Calculated properties

| Crystal | Symmetry | Method | Remark | Result | expt. |
|---|---|---|---|---|---|
| Y$_{2}$CuInTe$_{4}$ | Cmcm, #63 | r2SCAN+rVV10 shifted to the HSE06 gap | - | a-axis refractive index at 589 nm 4.09; b-axis refractive index at 589 nm 3.87; refractive index n$_{c}$ at 589 nm 3.91 | - |
| SrCuGaF6 | C2 | HSE | - | calculated band gap E$_{g}$ 2.98 eV | - |
| CsPbErCl$_{6}$ | P312, #149 | r2SCAN+rVV10 | - | Er–Cl nearest-neighbor distance 2.61 Å; Pb–Cl nearest-neighbor distance 2.88 Å; Cs–Cl nearest-neighbor distance 3.43 Å | - |
| ZnMnAs$_{2}$O$_{7}$ | P2$_{1}$/c, #14 | HSE | - | magnitude of the largest Mn magnetic moment within atomic spheres 4.22 Bohr magnetons | - |
| RbScIn$_{2}$Cl$_{6}$ | R$\bar{3}$, #148 | r2SCAN+rVV10 shifted to the HSE06 gap | - | lowest photon energy with direct absorption coefficient α$_{dir}$ ≥ 1 μm⁻¹ 4.19 eV; calculated onset energy in excess of the band gap E$_{g}$ 0.10 eV; lowest photon energy with direct absorption coefficient α$_{dir}$ ≥ 10 μm⁻¹ 4.27 eV; direct-transition absorption coefficient α(589 nm) 0.00 per μm; theoretical maximum power conversion efficiency of a 0.5 μm thick solar cell from direct absorption 0.0 % | - |
| BaMgCo$_{2}$F$_{8}$ | P$\bar{1}$, #2 | r2SCAN+U | - | Co–F nearest-neighbor distance 1.94 Å; Mg–F nearest-neighbor distance 1.98 Å; Ba–F nearest-neighbor distance 2.57 Å | - |
| LaYNiPd | Amm2, #38 | r²SCAN | - | plasma energy 4.13 eV; rms band velocity at the Fermi level 4.76 ×10⁵ m/s; ρ·λ 14.2 ×10⁻¹⁶ Ω m²; lowest free-carrier plasma energy 3.25 eV; largest principal plasma frequency 4.69 eV; ρ$_{0λ}$ along the best axis 11.3 ×10⁻¹⁶ Ω m² | - |
| Eu2Ir2O7 | Fd-3m | r²SCAN | - | 5d-projected electron count per Eu site in the occupied bands 1.0; occupied Eu 5d band centre relative to E$_{F}$ -4.53 eV; 4f-projected electron count per Eu site in the occupied bands 6.4; occupied Eu 4f band centre relative to E$_{F}$ -1.17 eV; 5d-projected electron count per Ir site in the occupied bands 6.7; occupied Ir 5d band centre relative to E$_{F}$ -3.49 eV | - |
| MnAuZn | P$\bar{6}$2m, #189 | r²SCAN | - | 450 nm reflectance 56 %; 550 nm reflectance 64 %; 633 nm reflectance 70 %; 650 nm reflectance 70 % | - |
| BaSr3Ag2 | C2/m | r²SCAN | - | main component V$_{zz}$ of the EFG tensor at Ba -3.03 ×10²¹ V/m²; quadrupole asymmetry parameter for barium 0.72; absolute value of the nuclear quadrupole coupling constant of barium 17.3 MHz; highest zero-field quadrupole resonance frequency of the Ba nuclei 9.35 MHz | - |
| LiMnInF6 | P42nm | r2SCAN+U | - | absolute value of the nuclear quadrupole coupling constant of manganese 19.9 MHz; highest zero-field quadrupole resonance frequency of the Mn nuclei 5.95 MHz; main component V$_{zz}$ of the EFG tensor at In 4.89 ×10²¹ V/m²; quadrupole asymmetry parameter for indium 0.75; absolute value of the nuclear quadrupole coupling constant of indium 91.3 MHz; highest zero-field quadrupole resonance frequency of the In nuclei 14.5 MHz | - |
| RbTlMgBr6 | P312 | HSE | - | calculated minimum vertical gap between the valence and conduction bands 2.70 eV; calculated energy gap including spin-orbit interaction 2.55 eV; calculated direct band gap with SOC 2.57 eV | - |
| In$_{3}$CrF$_{6}$ | Fm$\bar{3}$m, #225 | r2SCAN+U | - | Néel transition temperature 1.9 K; molecular-field ordering temperature 3.2 K; asymptotic Curie temperature -9.9 K; magnon energy bandwidth 1.1 meV | - |
| Nb$_{5}$Co | Cmmm, #65 | r²SCAN | - | ρλ along the worst axis 9.56 ×10⁻¹⁶ Ω m²; current spin polarization -17 % | - |
| BaPtF$_{6}$ | R$\bar{3}$m, #166 | r²SCAN | - | 5p-projected electron count per Ba site in the occupied bands 6.0; normalized first moment of the occupied Ba 5p projected density of states about the VBM -10.01 eV; 5d-projected electron count per Pt site in the occupied bands 7.4; normalized first moment of the occupied Pt 5d projected density of states about the VBM -3.12 eV; 2p-projected electron count per F site in the occupied bands 5.6; normalized first moment of the occupied F 2p projected density of states about the VBM -3.36 eV | - |
| TiCoRuAl | F$\bar{4}$3m, #216 | r2SCAN shifted to the HSE06 gap | - | refractive index extrapolated to infinite wavelength 5.68; ε$_{inf}$ 32.3; refractive index n (λ = 589 nm) 5.24; lowest photon energy with direct absorption coefficient α$_{dir}$ ≥ 1 μm⁻¹ 0.82 eV; calculated onset energy in excess of the band gap E$_{g}$ 0.00 eV; lowest photon energy with direct absorption coefficient α$_{dir}$ ≥ 10 μm⁻¹ 0.89 eV | - |
| TiVP | Pnma, #62 | r²SCAN | - | ρλ along the worst axis 25.3 ×10⁻¹⁶ Ω m² | - |
| Mn$_{2}$BrCl$_{5}$ | Amm2, #38 | r2SCAN+U+rVV10 | - | enthalpy of formation -1.10 eV per atom | - |
| Nb4C2AsP | P-6m2 | r²SCAN | - | interband contribution to ε$_{2}$ at 0.5 eV 27; interband contribution to ε$_{2}$ at 0.75 eV 38; interband contribution to ε$_{2}$ at 1 eV 40; interband contribution to ε$_{2}$ at 1.25 eV 33; interband contribution to ε$_{2}$ at 1.5 eV 26; interband contribution to ε$_{2}$ at 2 eV 21 | - |
| CaMn$_{3}$(CO$_{3}$)$_{4}$ | R32, #155 | r2SCAN+U | - | conduction-band density-of-states effective mass 2.5 m₀; effective density of states in the conduction band at room temperature 9.7e+19 per cm³; separation between the lowest conduction band and the next one of the same spin 0.06 eV; hole effective mass m$_{p}$* 8.0 m₀; effective hole mass for density of states calculations 9.1 m₀; valence-band effective DOS at room temperature 6.9e+20 per cm³ | - |
| scheelite-type BaWO$_{4}$ | - | r²SCAN | - | ∂E$_{g}$/∂p -4.3 meV/GPa; calculated slope of E$_{g}$ versus the natural logarithm of volume 0.27 eV; calculated direct-gap volume deformation potential a$_{V}$ -0.21 eV; inverse volume compressibility 62.8 GPa | pressure slope of the gap 8.9 meV/GPa (scheelite, direct gap), bulk modulus 57 GPa |
| Ge(BF$_{4}$)$_{2}$ | C2, #5 | r2SCAN+rVV10 | - | energy above the convex hull 1 meV atom⁻¹; energy of cohesion 4.97 eV per atom; ρ 3.20 g/cm^3 | - |
| Zr$_{2}$ZnSb | P2$_{1}$/m, #11 | r²SCAN | - | interband contribution to ε$_{2}$ at 0.5 eV 29; interband contribution to ε$_{2}$ at 0.75 eV 27; interband contribution to ε$_{2}$ at 1 eV 22; interband contribution to ε$_{2}$ at 1.25 eV 21; interband contribution to ε$_{2}$ at 1.5 eV 19; interband contribution to ε$_{2}$ at 2 eV 15 | - |
| ZnInAsTe | R3m, #160 | HSE | - | calculated minimum vertical gap between the valence and conduction bands 1.02 eV; calculated energy gap including spin-orbit interaction 0.81 eV; calculated direct band gap with SOC 0.81 eV | - |
| Cr$_{6}$NiRh$_{5}$ | Immm, #71 | r²SCAN | - | mean Bader atomic volume of chromium 10.5 Å³; mean Bader atomic volume of nickel 12.9 Å³; mean Bader atomic volume of rhodium 16.7 Å³ | - |
| Y$_{3}$Zn$_{4}$Al$_{7}$ | C2/m, #12 | r²SCAN | - | CIELAB lightness L* 81; CIELAB a* 0.00; CIE 1976 b* coordinate -1; CIELAB chroma 1 | - |
| RhTe6Cl3 | R-3c | r2SCAN+rVV10 | - | m$_{n}$* parallel to the (001) plane 1.4 m₀; electron effective mass along the c axis 0.58 m₀ | - |
| double perovskite Rb$_{2}$LiYBr$_{6}$ | - | r2SCAN+rVV10 shifted to the HSE06 gap | - | refractive index extrapolated to infinite wavelength 1.78; ε$_{inf}$ 3.16; refractive index n (λ = 589 nm) 1.81; Abbe number 31; lowest photon energy with direct absorption coefficient α$_{dir}$ ≥ 1 μm⁻¹ 5.43 eV; calculated onset energy in excess of the band gap E$_{g}$ 0.15 eV | - |
| Na$_{4}$AcO$_{4}$ | C2/m, #12 | r²SCAN | - | DOS at E$_{F}$ with SOC 0.37 per eV per atom | - |
| Na$_{4}$TbY$_{3}$Te$_{8}$ | R$\bar{3}$m, #166 | HSE | 4f levels left out | calculated energy gap including spin-orbit interaction 1.51 eV | - |
| Sr₃AlBi₃ | Cmce | HSE | - | calculated minimum vertical gap between the valence and conduction bands 0.79 eV; calculated energy gap including spin-orbit interaction 0.19 eV; calculated direct band gap with SOC 0.19 eV | - |
| Ta4Nb3Au | Pmmm | r²SCAN | - | K$_{0}$ 197 GPa | - |